formula  symmetry  method  remark  ΔEf [eV/atom]
Ca9Te2Se  C2/m, No. 12  AM05  doubtful: it includes the strain energy of another functional's geometry  -0.74
InZn2  I4/mmm, No. 139  PET-OMat-S (machine-learned potential)  -  0.09
Hf2PtS6  P-3m1, No. 164  rVV10  -  -1.28
Ta2WSiC4  P3m1, No. 156  r2SCAN meta-GGA  -  0.08